Simulation summary

- Ba2LuBiO6 (R-3): r²SCAN0 E_form -2.66 eV atom⁻¹
- triclinic yttrium titanium oxide (Y4Ti3O12) (P1): Boltzmann equation in r²SCAN relative coherence contribution to the lattice thermal conductivity at room temperature (BTE, r2SCAN) 15.59 %, max/min LTC anisotropy at room temperature (DFT-r2SCAN + BTE) 1.42, lowest directional κL at room temperature (r2SCAN, phonon BTE) 3.54 W m⁻¹ K⁻¹, r2SCAN Boltzmann-equation mean phonon linewidth relative to frequency at room temperature 2.74 %, mean κ_lat at room temperature obtained by solving the phonon Boltzmann equation with r2SCAN force constants 4.36 W m⁻¹ K⁻¹, mean phonon thermal conductivity κph at room temperature and 20 nm grain size calculated with the r2SCAN functional 2.16 W m⁻¹ K⁻¹
- orthorhombic barium uranium oxide (BaUO4) (Pbcm): DFT-r2SCAN lattice thermal conductivity κa at room temperature from r2SCAN BTE calculations 2.00 W m⁻¹ K⁻¹, b-axis lattice thermal conductivity at room temperature from the Boltzmann transport equation with r2SCAN 3.16 W m⁻¹ K⁻¹, κL along c at room temperature (r2SCAN-BTE) 3.17 W m⁻¹ K⁻¹, Λ50 at room temperature (phonon BTE, r2SCAN) 10.9 nm, average lattice thermal conductivity κL at room temperature without isotope scattering (Boltzmann transport equation, r2SCAN) 2.80 W m⁻¹ K⁻¹, four-phonon scattering fraction for heat-carrying modes at room temperature from the Boltzmann transport equation with r2SCAN 10.3 %
- ScF3 (Pm-3m): DFT-r2SCAN E_form -4.27 eV atom⁻¹; vs measured: formation enthalpy -1629.2 kJ/mol (298 K)
- orthorhombic tantalum boride (Ta5B6) (Cmmm): DFT-r2SCAN modulus of rigidity (G) 228 GPa, elastic modulus (E) 549 GPa
- trigonal intermetallic Fe2Co3Al (P-3m1), (01-11) slab: DFT-r2SCAN surface energy 2.87 J/m²
- trigonal lead bismuth selenide (Pb2Bi2Se5) (P-3m1): r²SCAN+rVV10 bulk modulus 40 GPa
- Sr3Zn2P4 (C2/m): DFT-r2SCAN ρ_calc 4.17 g cm⁻³, energy relative to competing phases 2 meV per atom, energy of cohesion 3.45 eV atom⁻¹, total DOS at the Fermi energy 0.05 per eV per atom
- orthorhombic barium thorium sulfide (Ba2ThS4) (Pbam): r²SCAN+rVV10 largest eigenvalue of κ_lat (r2SCAN, phonon BTE, T = 300 K) 5.01 W m⁻¹ K⁻¹
- β-GaS: derived from AMSET without the carriers' screening of phonons (r²SCAN's bands fitted to HSE06's, with spin-orbit coupling), and from the phonons' Boltzmann equation (r²SCAN+rVV10) ZT_max (p-type, T = 600 K, κph scaled from 300 K) 0.032
- rhombohedral aluminum selenide (AlSe) (R3m): DFT-r2SCAN electron-phonon coupling strength calculated with r2SCAN at a hole concentration of 0.05 per atom 0.369, r2SCAN ωln for hole doping of 0.05 per atom 11.6 meV, r2SCAN-based critical temperature for superconductivity in anisotropic theory under p-type doping of 0.05 holes per atom 0.3 K, r2SCAN superconducting transition temperature at a doping of 0.05 holes per atom 0.3 K
- MgZr2 (R-3m): rev-vdW-DF2 calculated bandgap energy 0.00 eV
- tetragonal lithium praseodymium arsenide (LiPrAs) (P4/nmm): DFT-r2SCAN (remark: 4f moments left out) magnetization M 0.00 μB per atom
- orthorhombic Cl2I2Ta (Immm): r²SCAN+rVV10 largest eigenvalue of κ_lat (r2SCAN, phonon BTE, T = 300 K) 5.39 W m⁻¹ K⁻¹
- monoclinic intermetallic Sc2Mn3Al (C2): DFT-r2SCAN ρ_calc 4.41 g cm⁻³, energy relative to competing phases 11 meV per atom, energy of cohesion 3.82 eV atom⁻¹, total DOS at the Fermi energy 0.97 per eV per atom
- rock-salt CaO (Fm-3m): r²SCAN+rVV10 E_form -3.29 eV atom⁻¹; vs measured: formation enthalpy -635.09 kJ/mol
- orthorhombic intermetallic MgFeCo (Imma), (011) slab: DFT-r2SCAN surface energy 1.76 J/m²
- CrSi2-type Ge2Ta: Eliashberg theory (on r²SCAN's linear response, with PBEsol's spin-orbit correction) Sommerfeld constant from r2SCAN with any spin-orbit coupling correction included 4.47 mJ/(mol K²), anisotropic Eliashberg Tc with the r2SCAN functional (incl. SOC correction, if any) 2.6 K, λe-ph 0.58, isotropic Eliashberg Tc 2.5 K, r2SCAN Fermi-surface spread of the superconducting gap Δk, including any spin-orbit correction 26 %, defect-free London length λL calculated with r2SCAN, including the spin-orbit correction if any 65 nm; vs measured: superconducting temperature 1.93 K (C40, bulk specimen)
- SrPd2Ag3 (P6/mmm): DFT-r2SCAN bulk modulus 89 GPa
- orthorhombic intermetallic MoPd2 (Immm), (001) slab: r²SCAN+rVV10 E_vac − EF 5.16 eV
- orthorhombic copper magnesium vanadium oxide (CuMgVO4) (Cmcm): Meep, on r²SCAN with the gap of HSE06 ER of the wire-grid polarizer (WGP) at 248 nm 18.9 dB, WGP transmittance at 248 nm 52 %
- CaFe2O4-type CaGa2O4: r²SCAN0 calculated bandgap energy 6.56 eV
- tetragonal GeS4Zn2 (I-42m): derived from AMSET without the carriers' screening of phonons (r²SCAN's bands fitted to HSE06's, with spin-orbit coupling), and from the phonons' Boltzmann equation (r²SCAN) maximum figure of merit zT under electron doping at room temperature based on the computed lattice thermal conductivity 0.0053
- orthorhombic intermetallic HfMoMn (Imma): DFT-r2SCAN modulus of rigidity (G) 73 GPa, elastic modulus (E) 191 GPa
- Hf2CN (R-3m): DFT-r2SCAN intermediate-to-maximum principal plasma frequency ratio 1, flat-surface absorptance averaged over the solar spectrum 37 %, visible light transmittance of a film 10 nm thick 70 %, LSPR quality factor −ε′/ε″ (λ = 800 nm) 3.801, R at 800 nm 87 %, reflectance contrast between polarisations at 800 nm 9 points
- inverse spinel Mg2SnO4 (Imma), (101) surface: DFT-r2SCAN surface energy 1.56 J/m²
- monoclinic Cu3Ga3Se2Te4 (C2): strained cells' levels (r²SCAN, without spin-orbit coupling) conduction-band deformation potential 6.3 eV
- monoclinic platinum germanide (Pt5Ge) (C2/m): PBEsol with the coupling to phonons linear specific heat coefficient 13.60 mJ/(mol K²)
- tetragonal intermetallic La4Mg (I4/mmm): DFT-r2SCAN modulus of rigidity (G) 19 GPa, elastic modulus (E) 46 GPa
- monoclinic barium tungsten oxide (BaW2O6) (C2/m), temperature: 300, mass of: Ba, mass: 24.0: Boltzmann equation in r²SCAN, with Ba's mass set to 24 relative coherence contribution to the lattice thermal conductivity at room temperature (BTE, r2SCAN, one element's mass changed) 3.39 %, four-phonon scattering fraction for heat-carrying modes at room temperature from the Boltzmann transport equation with r2SCAN and an altered atomic mass for one element 5.7 %, κ-weighted median phonon MFP at room temperature with mass substitution on one element (Boltzmann transport, r2SCAN meta-GGA) 26.9 nm, κL along a at room temperature (BTE, r2SCAN, one element's mass modified) 7.76 W m⁻¹ K⁻¹, b-direction κph at room temperature from the Peierls–Boltzmann equation at the r²SCAN level, with one element assigned a different atomic mass 7.16 W m⁻¹ K⁻¹, κph ∥ c (300 K, phonon BTE, DFT-r2SCAN, modified mass for one element) 3.47 W m⁻¹ K⁻¹
- Sr4Ti5Si4O22 (C2/m), (110) surface: DFT-r2SCAN surface energy 1.20 J/m²
- Cd5OS4 (I-4): r²SCAN+rVV10 εs 9.6